Simulation summary

scalar-relativistic CCSD(T) gives a system of two uncharged Fe atoms in free space (lowest electronic state found, head-on collision, by centre-of-mass energy) (remark: not checked against measurements) a r_min at 10 eV of 1.312 angstrom, a r_min at 30 eV of 1.115 angstrom, a r_min at 100 eV of 0.900 angstrom, a r_min at 300 eV of 0.702 angstrom, a r_min at 1000 eV of 0.514 angstrom and a r_min at 3000 eV of 0.3599 angstrom. scalar-relativistic r2SCAN gives a free pair of neutral oxygen and copper atoms (lowest electronic state found, head-on collision, by centre-of-mass energy) (remark: not checked against measurements) a r_min at 1 eV of 1.297 angstrom, a r_min at 3 eV of 1.245 angstrom, a r_min at 10 eV of 1.131 angstrom, a r_min at 30 eV of 0.969 angstrom, a r_min at 100 eV of 0.750 angstrom and a r_min at 300 eV of 0.559 angstrom. scalar-relativistic Hartree-Fock gives a free pair of neutral tantalum and iridium atoms (lowest electronic state found, head-on collision, by centre-of-mass energy) (remark: not checked against measurements; lacks spin-orbit coupling, which matters here) a r_min at 1 eV of 1.970 angstrom, a r_min at 3 eV of 1.825 angstrom, a r_min at 10 eV of 1.638 angstrom, a r_min at 30 eV of 1.442 angstrom and a r_min at 100 eV of 1.205 angstrom. scalar-relativistic PBE0 predicts that a free pair of neutral copper and iodine atoms (lowest electronic state found, head-on collision, by centre-of-mass energy) (remark: not checked against measurements) has a r_min at 1000 eV of 0.636 angstrom and a r_min at 3000 eV of 0.4565 angstrom. scalar-relativistic PBE0 gives a free pair of neutral chlorine and tungsten atoms (lowest electronic state found, head-on collision, by centre-of-mass energy) (remark: not checked against measurements; lacks spin-orbit coupling, which matters here) a r_min at 1 eV of 1.732 angstrom, a r_min at 3 eV of 1.668 angstrom, a r_min at 10 eV of 1.524 angstrom, a r_min at 30 eV of 1.324 angstrom and a r_min at 100 eV of 1.062 angstrom. scalar-relativistic ωB97M-V predicts that an isolated pair of neutral Se and Rb atoms (lowest electronic state found, head-on collision, by centre-of-mass energy) (remark: not checked against measurements) has a r_min at 1 eV of 2.100 angstrom, a r_min at 3 eV of 1.973 angstrom, a r_min at 10 eV of 1.727 angstrom, a r_min at 30 eV of 1.437 angstrom, a r_min at 100 eV of 1.128 angstrom and a r_min at 300 eV of 0.856 angstrom. scalar-relativistic MP2 predicts that a free pair of neutral beryllium and tellurium atoms (lowest electronic state found, head-on collision, by centre-of-mass energy) (remark: not checked against measurements) has a r_min at 1000 eV of 0.3746 angstrom and a r_min at 3000 eV of 0.2334 angstrom. scalar-relativistic r2SCAN gives a free pair of neutral copper and indium atoms (lowest electronic state found, head-on collision, by centre-of-mass energy) (remark: not checked against measurements) a r_min at 1000 eV of 0.621 angstrom and a r_min at 3000 eV of 0.4494 angstrom. scalar-relativistic MP2 predicts that a free pair of neutral arsenic and lead atoms (lowest electronic state found, head-on collision, by centre-of-mass energy) (remark: not checked against measurements) has a r_min at 300 eV of 0.943 angstrom. scalar-relativistic LDA gives a free pair of neutral oxygen and vanadium atoms (lowest electronic state found, head-on collision, by centre-of-mass energy) (remark: not checked against measurements) a r_min at 1 eV of 1.146 angstrom, a r_min at 3 eV of 1.117 angstrom, a r_min at 10 eV of 1.037 angstrom, a r_min at 30 eV of 0.904 angstrom, a r_min at 100 eV of 0.721 angstrom and a r_min at 300 eV of 0.552 angstrom. scalar-relativistic PBE0 gives a free pair of neutral aluminum and antimony atoms (lowest electronic state found, head-on collision, by centre-of-mass energy) (remark: not checked against measurements) a r_min at 1 eV of 1.936 angstrom, a r_min at 3 eV of 1.809 angstrom, a r_min at 10 eV of 1.586 angstrom, a r_min at 30 eV of 1.319 angstrom, a r_min at 100 eV of 1.020 angstrom and a r_min at 300 eV of 0.786 angstrom. scalar-relativistic PBE0 gives a free pair of neutral boron and sulfur atoms (lowest electronic state found, head-on collision, by centre-of-mass energy) (remark: not checked against measurements) a r_min at 1000 eV of 0.283 angstrom and a r_min at 3000 eV of 0.1561 angstrom. scalar-relativistic MP2 gives a free pair of neutral niobium and platinum atoms (lowest electronic state found, head-on collision, by centre-of-mass energy) (remark: not checked against measurements; lacks spin-orbit coupling, which matters here) a r_min at 30 eV of 1.400 angstrom and a r_min at 100 eV of 1.176 angstrom. scalar-relativistic r2SCAN predicts that a free pair of neutral platinum and bismuth atoms (lowest electronic state found, head-on collision, by centre-of-mass energy) (remark: not checked against measurements; lacks spin-orbit coupling, which matters here) has a r_min at 1 eV of 1.970 angstrom, a r_min at 3 eV of 1.905 angstrom, a r_min at 10 eV of 1.765 angstrom, a r_min at 30 eV of 1.574 angstrom and a r_min at 100 eV of 1.315 angstrom. scalar-relativistic PBE0 predicts that a free pair of neutral boron and gold atoms (lowest electronic state found, head-on collision, by centre-of-mass energy) (remark: not checked against measurements) has a r_min at 1000 eV of 0.427 angstrom and a r_min at 3000 eV of 0.2794 angstrom. scalar-relativistic CCSD(T) gives a free pair of neutral zinc and krypton atoms (lowest electronic state found, head-on collision, by centre-of-mass energy) (remark: not checked against measurements) a r_min at 1 eV of 2.447 angstrom, a r_min at 3 eV of 2.034 angstrom, a r_min at 10 eV of 1.644 angstrom, a r_min at 30 eV of 1.342 angstrom, a r_min at 100 eV of 1.041 angstrom and a r_min at 300 eV of 0.811 angstrom. scalar-relativistic PBE0 gives a system of two uncharged Cd atoms in free space (lowest electronic state found, head-on collision, by centre-of-mass energy) (remark: not checked against measurements) a r_min at 1 eV of 2.397 angstrom, a r_min at 3 eV of 2.113 angstrom, a r_min at 10 eV of 1.801 angstrom, a r_min at 30 eV of 1.527 angstrom, a r_min at 100 eV of 1.236 angstrom and a r_min at 300 eV of 0.970 angstrom. scalar-relativistic CCSD(T) predicts that a free pair of neutral gallium and mercury atoms (lowest electronic state found, head-on collision, by centre-of-mass energy) (remark: not checked against measurements) has a r_min at 1 eV of 2.161 angstrom, a r_min at 3 eV of 1.949 angstrom, a r_min at 10 eV of 1.685 angstrom, a r_min at 30 eV of 1.434 angstrom, a r_min at 100 eV of 1.162 angstrom and a r_min at 300 eV of 0.919 angstrom. scalar-relativistic LDA predicts that a free pair of neutral rhodium and iridium atoms (lowest electronic state found, head-on collision, by centre-of-mass energy) (remark: not checked against measurements) has a r_min at 300 eV of 0.957 angstrom, a r_min at 1000 eV of 0.731 angstrom and a r_min at 3000 eV of 0.538 angstrom. scalar-relativistic ωB97M-V gives a free pair of neutral krypton and iridium atoms (lowest electronic state found, head-on collision, by centre-of-mass energy) (remark: not checked against measurements) a r_min at 300 eV of 0.941 angstrom, a r_min at 1000 eV of 0.696 angstrom and a r_min at 3000 eV of 0.512 angstrom. scalar-relativistic CCSD(T) gives a free pair of neutral aluminum and manganese atoms (lowest electronic state found, head-on collision, by centre-of-mass energy) (remark: not checked against measurements) a r_min at 3000 eV of 0.2867 angstrom. scalar-relativistic MP2 gives a free pair of neutral zinc and thallium atoms (lowest electronic state found, head-on collision, by centre-of-mass energy) (remark: not checked against measurements; lacks spin-orbit coupling, which matters here) a r_min at 1 eV of 2.190 angstrom, a r_min at 3 eV of 1.964 angstrom, a r_min at 10 eV of 1.686 angstrom, a r_min at 30 eV of 1.430 angstrom and a r_min at 100 eV of 1.157 angstrom. scalar-relativistic PBE0 predicts that an isolated pair of neutral Li and Sr atoms (lowest electronic state found, head-on collision, by centre-of-mass energy) (remark: not checked against measurements) has a r_min at 1000 eV of 0.3024 angstrom and a r_min at 3000 eV of 0.1744 angstrom. scalar-relativistic Hartree-Fock predicts that a free pair of neutral oxygen and technetium atoms (lowest electronic state found, head-on collision, by centre-of-mass energy) (remark: not checked against measurements) has a r_min at 1000 eV of 0.4405 angstrom and a r_min at 3000 eV of 0.2874 angstrom. scalar-relativistic ωB97M-V predicts that an isolated pair of neutral W atoms (lowest electronic state found, head-on collision, by centre-of-mass energy) (remark: not checked against measurements) has a r_min at 300 eV of 0.975 angstrom, a r_min at 1000 eV of 0.755 angstrom and a r_min at 3000 eV of 0.576 angstrom. scalar-relativistic MP2 gives a free pair of neutral manganese and gallium atoms (lowest electronic state found, head-on collision, by centre-of-mass energy) (remark: not checked against measurements; less sure, as one determinant describes the pair poorly) a r_min at 30 eV of 1.245 angstrom. scalar-relativistic MP2 predicts that an isolated pair of neutral Si and Ag atoms (lowest electronic state found, head-on collision, by centre-of-mass energy) (remark: not checked against measurements) has a r_min at 3000 eV of 0.364 angstrom. scalar-relativistic r2SCAN predicts that a free pair of neutral nitrogen and indium atoms (lowest electronic state found, head-on collision, by centre-of-mass energy) (remark: not checked against measurements) has a r_min at 1 eV of 1.613 angstrom, a r_min at 3 eV of 1.504 angstrom, a r_min at 10 eV of 1.324 angstrom, a r_min at 30 eV of 1.116 angstrom, a r_min at 100 eV of 0.864 angstrom and a r_min at 300 eV of 0.649 angstrom. scalar-relativistic ωB97M-V predicts that a free pair of neutral tellurium and iodine atoms (lowest electronic state found, head-on collision, by centre-of-mass energy) (remark: not checked against measurements) has a r_min at 1000 eV of 0.748 angstrom and a r_min at 3000 eV of 0.536 angstrom. scalar-relativistic CCSD(T) gives a free pair of neutral lithium and tungsten atoms (lowest electronic state found, head-on collision, by centre-of-mass energy) (remark: not checked against measurements; lacks spin-orbit coupling, which matters here; less sure, as one determinant describes the pair poorly) a r_min at 1 eV of 1.749 angstrom and a r_min at 3 eV of 1.581 angstrom. scalar-relativistic Hartree-Fock predicts that a free pair of neutral neon and cobalt atoms (lowest electronic state found, head-on collision, by centre-of-mass energy) (remark: not checked against measurements) has a r_min at 1000 eV of 0.4061 angstrom and a r_min at 3000 eV of 0.2614 angstrom. scalar-relativistic r2SCAN gives a free pair of neutral technetium and iodine atoms (lowest electronic state found, head-on collision, by centre-of-mass energy) (remark: not checked against measurements; r2SCAN's free Tc atom has a configuration that isn't the lowest in CCSD(T)) a r_min at 1 eV of 1.993 angstrom, a r_min at 3 eV of 1.911 angstrom, a r_min at 10 eV of 1.744 angstrom, a r_min at 30 eV of 1.524 angstrom and a r_min at 100 eV of 1.238 angstrom.